Calculated properties

## tetragonal CuAl3Co6W2 [I4mm, No. 107]
r²SCAN results
polycrystalline shear wave velocity: 3.561 km s⁻¹
elastic Debye temperature θD: 519.4 K

## tetragonal AlPt2CdBa [I-4m2, No. 119]
r2SCAN+D3(BJ)-ATM results
cell volume per atom: 22.2 Å3/atom